Simulation summary

Within DFT-HSE06, Na2Pd3O4 [Immm, no. 71] is found to have a computed largest spacing between adjacent energy levels near the Fermi level of 2.025 eV and a computed occupied-unoccupied gap of 2.025 eV.
A chromium atom occupying a silicon lattice site (CrSi) in D03 triiron silicide (1 in 8) was studied in rev-vdW-DF2 (remark: doubtful), where its DOS within ~0.4 eV of EF equals 0.932 states/eV per atom, its spin polarization ratio near the Fermi energy equals 4.40 %, its total magnetization of the cell equals 39.59 μB and its max. atomic spin moment ms equals 2.539 μB.
Within PET-OMAD-S (machine-learned potential), Zr6ZnBiSb [P-6, no. 174] is found to have a bulk elastic modulus of 100 GPa.
A tungsten atom occupying a copper lattice site (WCu) in delafossite copper indium oxide (1 in 7) was studied in DFT-PBEsol, where its substitutional energy equals 2.55 eV.
Within PBEsol+D3, a neutral Al vacancy in zinc-blende AlAs [F-43m] (54-atom cell) (remark: doubtful: the moment doesn't fit the electron count, so bands are partly filled on this k-mesh) is found to have a total magnetization of the cell of 1.25 μB and a max. atomic spin moment ms of 0.213 μB.
Within DFT-PBEsol, the Fr2NbSeBr5(100) surface [I4mm, no. 107] (11.3 Å film) is found to have a γ_surf of 0.09 J/m^2.
The neutral tungsten vacancy (VW) in TaW2MoSe8 [P-6m2, no. 187] (36-atom cell) was studied in DFT-r2SCAN, where its DOS within ~0.4 eV of EF equals 0.407 states/eV per atom.
Within DFT-PBEsol, the Zr2V3Ru(10-10) surface [P6_3/mmc, no. 194] (4.5 Å film) is found to have a work function Φ of 3.56 eV.
A neutral native phosphorus interstitial (P(i)) in Al7P2As5 [I-4m2, no. 119] (70-atom cell, from the pure elements) was studied in DFT-r2SCAN, where its formation energy E_f equals 3.06 eV.
A neutral oxygen interstitial (O(i)) in Mg7Au [Fm-3m, no. 225] (64-atom cell) was studied in r²SCAN+D3(BJ)-ATM (remark: doubtful), where its DOS within ~0.4 eV of EF equals 0.418 states/eV per atom.
Within DFT-r2SCAN, the Ir8Rh2Co(001) surface [C2/m, no. 12] (11.6 Å film) is found to have a DOS within ~0.2 eV of EF of 1.125 states/eV per atom, a spin polarization ratio near the Fermi energy of -7.44 % and a max. atomic spin moment ms of 2.055 μB.
NaLi5O6 [R32, no. 155] was studied in DFT-HSE06, where its volume per atom equals 9.2 A^3/atom.
Within r²SCAN+D3(BJ)-ATM, Sc3AgAu2Al3 [P31c, no. 159] is found to have a volume per atom of 18.2 A^3/atom.
Within HSEsol, SrNi2ZnF8 [Cmmm, no. 65] (remark: doubtful) is found to have a direction-averaged hole mass mh (harmonic mean) of 7.456 mₑ.
the MgZnSi2O6(001) surface [C2/c, no. 15] (5.0 Å film) was studied in N12, where its ionization potential equals 5.82 eV.
LaYInGa [F-43m, no. 216] was studied in DFT-PBEsol, where its DOS within ~0.2 eV of EF equals 0.528 states/eV per atom, its average band velocity magnitude at EF equals 4.201 10⁵ m/s, its Hill shear modulus equals 29.79 GPa, its modulus of elasticity (Hill average) equals 76.97 GPa, its elastic modulus C11 equals 80.40 GPa and its elastic modulus C12 equals 52.17 GPa.